When beta-HfNCl is calculated with optB88-vdW, the frequency of the lowest Γ-point optical mode (negative values denote imaginary frequencies) is 105.1 cm-1.

When tetragonal ScGeSbTe4 (I-4m2) is calculated with PET-OMat-S (machine-learned potential), the frequency of the lowest Γ-point optical mode (negative values denote imaginary frequencies) is -60.82 cm-1.

When trigonal HgZnSeTe (P3m1) is calculated with Stillinger-Weber (force field), the frequency of the lowest Γ-point optical mode (negative values denote imaginary frequencies) is 57.67 cm-1.

Experiment gives HfTiO4 (orthorhombic, Pbcn) a refractive index of 2.08 (film, at 550 nm, as deposited, XPS Hf:Ti 0.48:0.52). When monoclinic HfTiO4 (Pc) is calculated with PBE, the frequency of the lowest Γ-point optical mode (negative values denote imaginary frequencies) is 122.2 cm-1, the direction-averaged optical dielectric constant is 5.851 and the n∞ (orientational average) is 2.419.

When tetragonal Be2RuPt (P4/mmm) (at 8 GPa) is calculated with PBEsol, the frequency of the lowest Γ-point optical mode (negative values denote imaginary frequencies) is 123.2 cm-1.

When marcasite-type RuTe2 is calculated with PBEsol, the frequency of the lowest Γ-point optical mode (negative values denote imaginary frequencies) is 101.5 cm-1.

We ran PET-OMat-S (machine-learned potential) on a sheet of ZrS2 (on the lattice of TiS2) and found that its frequency of the lowest Γ-point optical mode (negative values denote imaginary frequencies) is 125.3 cm-1.

When trigonal Zn2SSe (P3m1) (-4.5% biaxial strain in the (0001) plane, other dimensions held) is calculated with PBE, the frequency of the lowest Γ-point optical mode (negative values denote imaginary frequencies) is 54.93 cm-1 and the direction-averaged optical dielectric constant is 6.462.

When TaNbC2 (P-6m2) (-2.4% biaxial strain in the (0001) plane, other dimensions held) is calculated with LDA, the frequency of the lowest Γ-point optical mode (negative values denote imaginary frequencies) is 143.6 cm-1.

We ran rev-vdW-DF2 on monoclinic Sn4Si3C (Pm) and found that its frequency of the lowest Γ-point optical mode (negative values denote imaginary frequencies) is 33.40 cm-1.

We ran PET-OMAD-S (machine-learned potential) on wurtzite InN (P63mc) (+1.5% biaxial strain in the (0001) plane, other dimensions held) and found that its frequency of the lowest Γ-point optical mode (negative values denote imaginary frequencies) is 81.73 cm-1.

We ran PBE+D3(BJ) on rhombohedral Zn2PBr (R3m) (+2% biaxial strain in the (0001) plane) and found that its frequency of the lowest Γ-point optical mode (negative values denote imaginary frequencies) is 48.39 cm-1.